Calculated properties

formula; symmetry; method; remark; result
monoclinic GaMo8Nb2; C2/m, No. 12; r2SCAN; -; "imaginary part of the interband dielectric function at 3 eV 25; imaginary part of the interband dielectric function at 5 eV 17"
orthorhombic Na2PH; Cmcm, No. 63; r2SCAN; -; volume per atom 20 A^3/atom
triclinic C22H28Cd2Cl2N4O6; P-1, No. 2; r2SCAN; -; r2SCAN band gap without spin-orbit coupling 3.90 eV
orthorhombic ScCsF4; Pmmn, No. 59; r2SCAN; -; VB1–VB2 splitting 0.00 eV
monoclinic PdMgBi2O6; P21/c, No. 14; r²SCAN shifted to the HSE06 gap; -; "n(0) 2.65; clamped-ion dielectric permittivity ε(∞) 7.03; 589 nm refractive index 2.95; long-wavelength birefringence 0.187; birefringence at a wavelength of 589 nm 0.327; direct optical absorption onset E_onset at 1 μm⁻¹ 2.36 eV"
tetragonal BiOAt; P4/nmm, No. 129; r2SCAN; -; r2SCAN band gap without spin-orbit coupling 1.21 eV
tetragonal Rb2CsI2Br; I4/mmm, No. 139; HSE06; -; "calculated lowest direct bandgap 4.92 eV; calculated band gap including spin-orbit coupling 4.59 eV; calculated minimum direct band gap with spin-orbit coupling 4.59 eV"
Y2PtAg; Amm2; r2SCAN; -; Fermi-level DOS including spin-orbit effects 0.55 per eV per atom
orthorhombic In5Cu3La2; Ibam, No. 72; r2SCAN; -; "La 5d PDOS per atom integrated over occupied states 2.2; centre of gravity of the occupied La 5d states with respect to the Fermi energy -1.90 eV; La 4f PDOS per atom integrated over occupied states 0.1; centre of gravity of the occupied La 4f states with respect to the Fermi energy -1.41 eV; Cu 3d PDOS per atom integrated over occupied states 9.7; centre of gravity of the occupied Cu 3d states with respect to the Fermi energy -3.03 eV"
hexagonal CoSc6Sb2; P-62m, No. 189; r2SCAN; -; "Sb 5p PDOS per atom integrated over occupied states 4.1; centre of gravity of the occupied Sb 5p states with respect to the Fermi energy -3.33 eV"
trigonal MoCaTlCl6; P-31c, No. 163; r²SCAN+U+rVV10; -; "hull distance 28 meV atom⁻¹; crystal density 3.44 g/cc; formation energy with SOC -1.714 eV atom⁻¹"
rhombohedral In3ScNa4S8; R-3m, No. 166; r²SCAN + SOC; -; Eg (r2SCAN+SOC) 2.07 eV
tetragonal Hf2La2O5Te2; I4/mmm, No. 139; r²SCAN+rVV10 shifted to the HSE06 gap; -; "index of refraction at 589 nm for light polarized perpendicular to the c-axis 2.81; refractive index n in the crystallographic c direction at λ = 589 nm 2.62"
orthorhombic C5H4BrNO; Pna21, No. 33; r²SCAN+rVV10; -; "N 2p PDOS per atom integrated over occupied states 3.5; N 2p-band center vs. VBM (occupied states) -4.37 eV; Br 4p PDOS per atom integrated over occupied states 5.0; Br 4p-band center vs. VBM (occupied states) -2.31 eV"
tetragonal Ga2AgY5; I4/mcm, No. 140; r2SCAN; -; "imaginary part of the interband dielectric function at 0.5 eV 82; imaginary part of the interband dielectric function at 0.75 eV 46; imaginary part of the interband dielectric function at 1 eV 36; imaginary part of the interband dielectric function at 1.25 eV 30; imaginary part of the interband dielectric function at 1.5 eV 27; imaginary part of the interband dielectric function at 2 eV 10"
orthorhombic Zn11Yb3; Immm, No. 71; r2SCAN; -; "average Bader charge of Yb 1.36 e; average Bader charge of Zn -0.37 e"
orthorhombic Al2Pt5Si; Pbam, No. 55; r2SCAN; -; "unscreened free-electron (Drude) plasma energy 4.33 eV; lowest of the three principal unscreened plasma energies 3.83 eV; lowest volume plasmon energy Ep 20.78 eV; Q_LSP (−ε′/ε″) at 633 nm 0.12; total solar absorptance of an opaque surface 41 %; T_vis of a 10 nm film 28 %"
monoclinic Sc3I7Cl; Cm, No. 8; r²SCAN+rVV10; -; "unscreened plasma frequency 1.19 eV; square root of the mean-square Fermi velocity 2.26 ×10⁵ m/s; interconnect figure of merit ρλ 81.0 ×10⁻¹⁶ Ω m²; lowest Drude plasma frequency 0.10 eV; largest intraband plasma frequency 1.48 eV; figure of merit ρλ along the optimal transport axis 53.5 ×10⁻¹⁶ Ω m²"
monoclinic MoInAgO5; C2/c, No. 15; r2SCAN; -; VB1–VB2 splitting 0.13 eV
Mg4InGa15; P4/mmm; r2SCAN; -; "mean Bader atomic volume of magnesium 6.3 Å^3; mean Bader atomic volume of indium 21.2 Å^3; mean Bader atomic volume of gallium 21.3 Å^3"
monoclinic CoTi2Zr2; C2/m, No. 12; r2SCAN; metallic, and in good metals electrons carry most of the heat; "B/G 3.04; longitudinal sound velocity vL 5.01 km/s; transverse wave speed cT 2.40 km/s; average acoustic velocity 2.70 km/s; TD 305 K; κL,min 0.79 W/mK"
C8H7N3; P21/c; r²SCAN+rVV10; -; "mean Bader atomic volume of carbon 9.5 Å^3; mean Bader atomic volume of hydrogen 5.2 Å^3; mean Bader atomic volume of nitrogen 16.9 Å^3"
monoclinic YAgC2O6; C2/c, No. 15; GW (G₀W₀@r²SCAN); -; calculated Eg 6.0 eV
Ni8Pt2Cu; C2/m; r2SCAN; -; "Fermi-level DOS including spin-orbit effects 1.03 per eV per atom; E_coh (SOC) 4.63 eV atom⁻¹"